Simulation summary

According to r²SCAN, an O atom (bonded to 1 In and 2 Ga at 1.85 to 2.11 Å) in low-density a-InGaZnO4 (ρ = 5.24 g/cm³) (quenched sample no. 8, free of defects) (remark: such values missed their lab check; a learned potential made the glass) has a quadrupole coupling C_Q of ¹⁷O of 5.82 MHz and a field-gradient asymmetry η of 0.34.